Computed values

We ran r²SCAN on Ca2Ni6BP [R-3m] and found that its formation energy is -0.41 eV per atom.